DFT results

* an N dangling bond (backed by two Si) with added H near the interface of Si3N4 on Si(001), 3.4 Å into the amorphous Si3N4 from interface 1: DFT (r2SCAN) (remark: one site in one model; a lower structure may be missing; not checked against measurements) binding energy (positive if bound) relative to interstitial H 4.3 Å into the amorphous Si3N4 (Fermi level at the VBM of Si) 1.32 eV, binding energy (positive if bound) relative to interstitial H 4.3 Å into the amorphous Si3N4 (Fermi level at mid-gap of Si) 1.32 eV, binding energy (positive if bound) relative to interstitial H 4.3 Å into the amorphous Si3N4 (Fermi level at the CBM of Si) 1.32 eV